1. F-43m CdS(100) on P-4m2 AlInAs2(001) [zincblende (100)], fit 4: r2SCAN+rVV10 with HSE06 band edges (remark: not checked against measurements) valence-band offset (CdS minus AlInAs2) -1.02 eV, conduction-band offset (CdS minus AlInAs2) -0.31 eV